Simulation summary

Co3Mn3Nb2O16 in P1
functional: r2SCAN+U
net moment: 0.42 μB/atom

VP in Pnma
functional: r²SCAN
net moment: 0.00 μB/atom

AgMoBr6 in R-3
functional: r2SCAN+U+rVV10
net moment: 0.12 μB/atom

CsBaCo2Br8 in P-1
functional: r2SCAN+U+rVV10
net moment: 0.00 μB/atom

Ca2AgCoN2 in Pmmm
functional: r²SCAN
net moment: 0.00 μB/atom

Ti5Co6Zn in Immm
functional: r²SCAN
net moment: 0.33 μB/atom

KEuAg2Te4 in P4mm
functional: r2SCAN+rVV10
net moment: 0.85 μB/atom

LaBi3Cr4O12 in Pm
functional: r2SCAN+U
net moment: 0.00 μB/atom

Li3Cu4SnO8 in C2/m
functional: r²SCAN
net moment: 0.00 μB/atom

Pu3Co in Cmcm
functional: r²SCAN
net moment: 0.00 μB/atom

Rb8Ru3O8 in C2/m
functional: r2SCAN+rVV10
net moment: 0.11 μB/atom

PaAsSe in I4/mmm
functional: r²SCAN
net moment: 0.00 μB/atom

MnS2 in P6_3mc
functional: r2SCAN+rVV10
net moment: 0.00 μB/atom

Li2PaPuCl8 in P-1
functional: r2SCAN+rVV10
net moment: 0.58 μB/atom

Hf2FeAs2 in P6_3/mmc
functional: r²SCAN
net moment: 0.00 μB/atom

CuV2S4 in F-43m
functional: r²SCAN
net moment: 0.43 μB/atom

Yb4Ru7Sb6 in Im-3m
functional: r²SCAN
net moment: 0.22 μB/atom

Sc5ZrZn3 in P6_3/mcm
functional: r²SCAN
net moment: 0.00 μB/atom

RbFe3(CO3)4 in C2
functional: r2SCAN+U
net moment: 0.00 μB/atom

LaMn6GaGe5 in Amm2
functional: r²SCAN
net moment: 0.00 μB/atom

ordered Cs0.5Li0.5FeI4 in P-3
functional: r2SCAN+U+rVV10
net moment: 0.00 μB/atom

Y2FeAl8 in P4/mmm
functional: r²SCAN
net moment: 0.00 μB/atom

V6Fe5Co in Immm
functional: r²SCAN
net moment: 0.13 μB/atom

MgMnIn2Br6 in P-1
functional: r2SCAN+U+rVV10
net moment: 0.00 μB/atom